Simulation summary

RuAl [Pm-3m], Vac_Ru–O_i pair, in a hole beside the vacant site
functional: PBEsol + defect scattering theory
remark: not checked against measurements
dρ_0/dc (c → 0): 10.5 μΩ cm per at.%

organosilicate glass (SiCOH) with CH2 as a quarter of its bridges (modelled as Si32C16O48H32), one HF molecule, at one cell's bottleneck, in a ring of 11 Si, 5 C and 6 O atoms, centred 1.52 Å from the nearest atom of the undisturbed glass, closest contact F to H 2.17 Å
functional: r2SCAN+rVV10
remark: the glass is a bond-switching model
distance covered in the barrier-crossing hop: 1.5 angstrom
largest shift in position of a glass atom from before to after the hop: 0.8 angstrom
diffusion barrier of that individual hop from its less stable site, with coarser settings: 0.16 eV
energy barrier for that single jump from its lower-energy side at coarser settings: 0.29 eV

hydroxylated monoclinic HfO2(-111), with 2.3 terminal OH, 2.3 bridging OH and 2.3 H2O per nm², surface Hf atom (bonded to 6 O, and to O of the adsorbate; 2.0 Å below the adsorbate-free surface's top heavy atom) beside adsorbed atomic O, coverage 0.76 per nm²
functional: PBEsol ΔSCF on r2SCAN+rVV10 geometries
remark: its lab check passed, but had no case like this; less sure for a transition metal in a compound
Hf 4f7/2 CLS relative to the substrate component: 0.06 eV

tetragonal PbTiO3(001) thin film (space group P4mm) with platinum (001) top and bottom electrodes shorted together, 17 cation planes, terminated by PbO, fcc Pt lattice-matched to the film, abrupt interfaces, single-domain polarization, all outermost cations at the top interface substituted by Ba
functional: PBEsol on r2SCAN+rVV10 geometries
remark: not checked against measurements; carriers spilled into the film in r2SCAN+rVV10, so barriers and fields reflect a pinned band edge, not the interface; such voltages were far off in lab checks, mostly with the wrong sign
built-in bias from the top-minus-bottom electron barrier difference at zero electric displacement: -0.38 V

TiSi2 [Cmcm], K dissolved, chemical potentials bounded by the elemental phases or spontaneous vacancy formation, competing compounds not considered
functional: r²SCAN
remark: this method missed its lab check
activation energy for Si-vacancy-mediated diffusion at equilibrium under Ti-rich conditions, referenced to the most stable site: 0.39 eV
activation energy for Si-vacancy-mediated diffusion at equilibrium under Si-rich conditions, referenced to the most stable site: 1.89 eV

amorphous In-Ga-Zn oxide (In:Ga:Zn = 5:1:3), In atom (with a share of the trapped electrons; neighbours O at 2.11, 2.34, 2.43 and 2.64 Å; nearest metal In at 2.97 Å; 1.62 Å from the defect) at an O vacancy holding one H (charge -1; as H on metal; the missing O was bonded to 3 In and 1 Zn; nearest metals In at 1.6 Å, In at 2.0 Å, Zn at 2.1 Å, In at 2.7 Å and In at 3.4 Å)
functional: r²SCAN
remark: such values missed their lab check, which had only other elements; a learned potential made the glass; it may ionize in a larger cell; metals trap two of the electrons, and in HSE06 such forms are almost never as stable as charge +1
quadrupole coupling constant C_Q of ¹¹⁵In: -348 MHz
EFG asymmetry parameter η: 0.51

F migration from adsorbed ZrF4 to adsorbed Al(N(CH3)2)2 to give Al(N(CH3)2)2F* + ZrF3* on Al-terminated D023-ZrAl3(110)
functional: r2SCAN+rVV10//rev-vdW-DF2
remark: this method puts whole depositions too far uphill
reaction energy with each species adsorbed separately: 0.37 eV

amorphous oxide of In and Zn in the atomic ratio 1:3, Zn atom (bonded to 4 O; 3.14 Å from the defect) at interstitial H (charge -1; as H on metal; nearest metals Zn at 1.6 Å, Zn at 1.9 Å, In at 2.2 Å, Zn at 3.0 Å and Zn at 3.1 Å)
functional: r²SCAN
remark: such values missed their lab check; a learned potential made the glass; usually not the lowest form at this charge
⁶⁷Zn quadrupole coupling constant (C_Q): 19.7 MHz
EFG asymmetry parameter η: 0.11

O vacancy plus F close to the interface between Al2O3 and the (110) face of In0.5Ga0.5As, distance to interface 1: 0.3 Å, in the a-Al2O3 that adjoins the (110)-oriented top surface of In0.5Ga0.5As there
functional: HSE06
remark: one site in one model
net magnetic moment (spin only) in charge state 0: 1 Bohr magnetons
shortest bond length of the F atom, to Al, charge state 0: 1.775 angstrom
net atomic charge on the F atom from IAO population analysis, charge state 0: -0.48 e
max. Hirshfeld spin per atom (Ga, q = 0): 0.24 Bohr magnetons

zircon-type ZrSiO4, Vac_O–P_Si pair, ground-state structure at each charge state q
functional: r²SCAN
remark: the spin is unsure; not checked against measurements
min eig(P_ij), elastic dipole tensor, q = -1, E_F − E_VBM = 0 (positive for expansion): -4.7 eV
intermediate principal value of the elastic dipole tensor (positive = expansive) for charge state -1, Fermi level at the VBM: -1.0 eV
maximum eigenvalue of the elastic dipole tensor P_ij for q = -1 and E_F = E_VBM (positive = expansive): 1.3 eV

amorphous In-Zn oxide (In:Zn = 1:2), In atom (bonded to 6 O; 3.29 Å from the defect) at an O vacancy with two H 4.3 Å away (charge 0; as two H on metals; the missing O was bonded to 4 In; the metals nearest to the vacant site are In at 2.2 Å, In at 2.7 Å, In at 2.7 Å, In at 2.9 Å and Zn at 3.0 Å)
functional: r²SCAN
remark: not checked against measurements; a learned potential made the glass; includes a lasting rearrangement of the glass; with the core hole its sign may differ
initial-state contribution to the In 1s binding energy shift from the average over In atoms in the defect-free film: -0.06 eV
In 1s binding energy shift in the initial-state approximation, relative to the same atom without the defect: -0.09 eV

α-Al2O3 [R-3c], Sc_Al defect, q = -1, S = 1/2, no electron-phonon scattering, defect density 1e20 cm⁻³, orientational average
functional: r2SCAN + T-matrix and Boltzmann transport
remark: this method missed its lab check on dopants that give free carriers; the defect's scattering is probably a little low; leaves out scattering by the defect's spin or reorientation
κ_L (300 K, defect IFC perturbation only): 35.2 W/m-K

decomposition of adsorbed RuCl2(CO)3 to adsorbed RuCl2(CO)2 and adsorbed CO on Ru(0001) with 13.8 preadsorbed Al atoms per nm², slab area 1.02 × 10⁻¹⁴ cm² per cell
functional: rev-vdW-DF2
remark: this method missed its lab check on clean surfaces' barriers; the surface itself rearranges; only an estimate, as no saddle converged
transition-state energy referenced to the vapour-phase reactant: -2.27 eV
difference in gas-referenced transition-state energy between the covered and clean surfaces (covered − clean): 2.36 eV

Al [Fm-3m], Y migration by the vacancy mechanism, on Al's site, paired with a vacancy of Al
functional: r²SCAN
remark: this method missed its lab check on differences between solutes
intrinsic diffusion activation energy (equilibrium vacancies): 1.15 eV
activation energy of diffusion at a fixed vacancy concentration: 0.42 eV

O vacancy occupied by a single H atom in amorphous In-Hf-Zn-O (In:Hf:Zn = 3:1:2), avg. over sites
functional: DD-PBE0
remark: a learned potential made the glass; not checked against measurements; some of its traps are shallow in r2SCAN, and may ionise in a larger cell; at some sites another trap is over 1 eV lower
trap depth E_c − E_t (+/−): -0.11 eV
(+1/-1) charge transition level below the conduction band minimum, after any downhill hop in each charge state: -0.24 eV

neutral aqueous hydrolysis of AlCl2(H2O)–OAl(OH)2(H2O) (a cluster mimicking Al2O3) at the Al–O bond, hydrolysis in pure water, 3 additional explicit water molecules
functional: LC-ωPBE-D3(BJ)/SMD//B3LYP-D4
remark: this method missed its lab check; the metal has fewer neighbors than in many solids, so may react far more easily than its film; the metal may hold too few waters; ωB97M-V's barriers on metals are below measured ones; forms with a further bridge, which can be much lower, were left out
largest free energy barrier at 25 °C measured from the reactants or any preceding minimum: 50.1 kJ/mol
log10(k_Eyring/s⁻¹) per bond at 25 °C in pure water: 4.0

O-vacancy defect near the interface of an amorphous Al2O3 film on amorphous SiO2, z = 5.2 Å into amorphous Al2O3, with z = 0 at interface 1
functional: HSE06
remark: one site in one model; a metastable level; includes a wider rearrangement of the stack; this method missed its lab check
+1/0 CTL referenced to the VBM of amorphous Al2O3: 3.84 eV

the reaction Si2Cl6* → 2 SiCl3* on Si-terminated Mo3Si(110) precovered with 3.0 N(CH3)2 per nm², 1.35 nm² cell
functional: optB88-vdW//rev-vdW-DF2
remark: the same calculation in rev-vdW-DF2 missed its lab check on clean surfaces' barriers; the layer rearranges into a higher form than its reference, and a lower one may exist; no saddle was found on the path
E_a along the proposed path (from the adsorbed reactant): 1.02 eV
barrier along the proposed path, relative to the gas-phase reactant: 0.37 eV

amorphous In-Ga-Zn oxide (In:Ga:Zn = 2:1:3), O atom (bonded to 2 In and 1 Ga at 1.87 to 2.12 Å), defect-free, quenched sample 4
functional: LAK on r2SCAN geometries
remark: such values missed their lab check; a learned potential made the glass; the sign means little, as η is near 1
¹⁷O C_Q: 4.86 MHz

pristine Ag(111), ordered monolayer of the phosphonic acid C12H27O3P (R-PO(OH)2 → RPO3* + H2, R = dodecyl)
functional: r2SCAN+rVV10 on rev-vdW-DF2 geometries
remark: not checked against measurements; a small difference, which magnifies errors
reaction energy ΔE_r per molecule inserted into the monolayer (from 3.47 to 3.97 molecules/nm², negative if downhill): 0.1 eV
reaction energy ΔE_r per molecule inserted into the monolayer (from 3.97 to 4.63 molecules/nm², negative if downhill): -0.5 eV

Ba/W co-substituted Pca2₁ HfO2 (Ba on 6.25% of cation sites, W on 6.25% of cation sites), zero external stress, random alloy modelled by one Hf28Ba2W2O64 SQS
functional: HSE06
remark: not checked against measurements
calculated bandgap energy (counting any defect levels): 4.04 eV

reaction Al(EtCp)I2* → Al(EtCp)I* + I* on Al/Ir-terminated IrAl(110)
functional: RPBE//rev-vdW-DF2
remark: DFT didn't follow the whole path
transition-state energy referenced to the vapour-phase reactant: -1.50 eV

hydroxylated (101) face of α-cristobalite SiO2 with 4.9 OH nm⁻² present as single silanols, band of the O-H stretch of OH bonded to Hf (the highest in wavenumber of 3 such; one mode per cell) at the reacting site after the step O-HfCl(OH)2* + H2O → O-Hf(OH)3* + HCl (earlier: HfCl4 binds at O-H and loses Cl as HCl, then H2O replaces the grafted group's Cl with OH, releasing HCl (twice)), computational cell 1.6 nm² in area
functional: r2SCAN+rVV10
remark: such values missed their lab check in r2SCAN+rVV10; the product may have lower forms
harmonic vibrational frequency: 3928 cm-1
anharmonic vibrational frequency in the Morse approximation: 3743 cm-1
harmonic wavenumber with deuterium substituted for hydrogen: 2864 cm-1

Si0.5Ge0.5(100)-(2×1), with one F on each dimer atom, etch step (*Ge)(*Si)(*SiF)GeF + HF(g) → (*Si)(*SiF)GeF2 + *GeH (HF breaking the Ge-Ge back bond), at the Ge that starts bonded to F at 1.75, Si at 2.40, Si at 2.47 and Ge at 2.43 Å, whose 2.43 Å bond breaks, 1.22 nm² cell
functional: r2SCAN+rVV10
remark: this method missed its lab check on barriers; one random arrangement of the alloy
energy barrier from the adsorbed reactants to the transition state: 1.73 eV
barrier height relative to the separated reactants: 1.17 eV
E_a,rev: 0.99 eV

reaction Ir(cod)(Cp)* + O* → Ir(cod)* + cyclo[CH(O)CHCHCHCH]* on Ir(211), cod: 1,5-cyclooctadiene
functional: rev-vdW-DF2
remark: this method puts whole depositions too far uphill; an adsorbate's ring lies on the surface, and has nearly left its metal
reaction energy with each species adsorbed separately: -1.01 eV

amorphous Ga-Zn oxide (Ga:Zn = 2:1), Ga atom (neighbours O at 1.81, 1.84 and 1.91 Å; H at 1.54 Å; nearest metal Zn at 3.03 Å; 1.54 Å from the defect) at an O vacancy holding one H (charge +1; as H on metal; the missing O was bonded to 2 Ga and 1 Zn; nearest metals Ga at 2.1 Å, Zn at 2.4 Å, Ga at 2.5 Å, Ga at 2.6 Å and Zn at 3.2 Å)
functional: HSE06 on r2SCAN geometries
remark: such values missed their lab check; a learned potential made the glass
nuclear quadrupole coupling constant C_Q of ⁷¹Ga: 27.4 MHz
EFG asymmetry parameter η: 0.45

2×1-reconstructed (100) face of silicon with one hydrogen atom chemisorbed on every dimer atom, band of the C-C stretch of CH3 bonded to C (mixed with the N-C stretch of CH2 bonded to C and N; the 3rd highest in wavenumber of 3 such; 2 modes per cell) at the reacting site after the step Si-H* + Hf(NEtMe)4 → Si-Hf(NEtMe)3* + HNEtMe, computational cell 1.2 nm² in area
functional: r2SCAN+rVV10
remark: the product may have lower forms
average bond length for the stretching mode: 1.526 angstrom
Cartesian spring constant between the bonded atoms along the internuclear axis: 17.4 eV/Å²
contribution of the assigned motion to the band: 33 %

NiCp2 adsorbed on Al-terminated Ni2Al3(10-11)
functional: optB88-vdW//rev-vdW-DF2
remark: the same calculation in rev-vdW-DF2 missed its lab check on binding energies
harmonic Gibbs free energy of adsorption at 10 Pa and 200 °C: -0.55 eV
harmonic Gibbs free energy of adsorption at 10 Pa and 300 °C: -0.26 eV
harmonic Gibbs free energy of adsorption at 10 Pa and 400 °C: 0.02 eV

reaction Ti(N(CH3)2)3Cp(g) + SiH4(g) → TiSi(s) + 3 CH3NCH2(g) + 5/2 C2H4(g) + H2(g)
functional: r2SCAN+rVV10//rev-vdW-DF2
remark: this method missed its lab check, putting depositions too far uphill
electronic energy change of the reaction, ΔE: 4.52 eV
reaction free energy at 200 °C with each gas at 1 bar: 0.90 eV
reaction free energy at 300 °C with each gas at 1 bar: 0.20 eV
reaction free energy at 400 °C with each gas at 1 bar: -0.49 eV

anatase TiO2, N_O defect, total magnetic moment 2 μB for q = +3 and 1 μB for q = +2, metastable configuration at q = +3
functional: r²SCAN
remark: one charge is never the lowest (negative U); a lower electronic state was found; from an extrapolated curve; such values missed their lab check
structural relaxation energy of the q = +3 state from the atomic positions of the q = +2 state: 1.23 eV

Ge–O bond scission in Ge(OH)-OGeOH, a molecular model of GeO, via acidic hydrolysis with H3O⁺ in water, 1 M etchant, 3 more waters treated explicitly, associative channel
functional: B3LYP-D4/C-PCM
remark: this method missed its lab check
Gibbs free energy rise ΔG (25 °C, between the two barrier-defining points of ωB97M-V): 14.5 kJ/mol

InP [F-43m], nickel on the indium sublattice at the In core of an undissociated 60° perfect dislocation, Burgers vector 1/2⟨110⟩, line along ⟨110⟩, glide plane (111), core structure: glide set, with a 5/7 ring and a single period, one defect per 16.7 Å of line
functional: r²SCAN
remark: this method missed its lab check in Si
segregation energy from the bulk (charge state -1) to the dislocation core (charge state 0), Fermi level at mid-gap, sign chosen so that positive means attraction: 0.74 eV
segregation energy to the dislocation for charge state 0, sign chosen so that positive means attraction: 0.85 eV
segregation energy to the dislocation for charge state -1, sign chosen so that positive means attraction: 0.59 eV